## MoTi2SiGe5 (space group C2)
rev-vdW-DF2 results
remark: doubtful: it includes the strain energy of another functional's geometry
energy of formation: -0.28 eV per atom

## VKCl6 (space group F-43m), +1% uniaxial strain along [111]
SevenNet-0 (machine-learned potential) results
volume: 30.9 Å³ per atom

## Rb4ZnCdGeSn (space group Cm)
r2SCANh results
computed smallest direct gap: 1.032 eV

## TaK3SeTe3 (space group R3m), -1% uniaxial strain along [0001]
DFT (r2SCAN) results
volume: 38.0 Å³ per atom

## carbon diselenide (space group Pbcn)
rVV10 results
energy of formation: 0.67 eV per atom

## C2H2N4O12 (space group P2_1/c), +2.4% biaxial strain in the (010) plane, other dimensions held
r2SCAN+D3(BJ) results
remark: doubtful
hole mass (harmonic mean over directions): 4.854 m_e

## MoTiTe4 (space group P-6m2)
r2SCAN+rVV10 results
energy of formation: -0.50 eV per atom

## GaMnSr (space group P4/nmm)
DFT (PBEsol) results
energy of formation: -0.07 eV per atom

## CuAlS2 (space group R-3m), on the lattice of ScCuS2
DFT (r2SCAN) results
mean electron mass: 0.39 electron masses
experimental value: unstrained CuAlS2 (I-42d): electron mass 0.12 m_e (single crystal, exciton reflectivity analysis)

## MoHf2As6 (space group C222)
mBEEF results
computed band gap: 0.00 eV

## SnHgTl2S4 (space group C2), on the lattice of Cs2HgSnS4
DFT (r2SCAN) results
mean distance to the nearest neighbour: 2.637 Å
mean distance from the Tl site to its first shell of neighbours: 3.627 Å

## SnHgCu2SSe3 (space group Cm), -1.5% uniaxial strain along [001], other dimensions held
DFT (r2SCAN) results
mean distance to the nearest neighbour: 2.386 Å
shortest distance from Sn to its first shell of neighbours: 2.458 Å
longest distance from Sn to its first shell of neighbours: 2.574 Å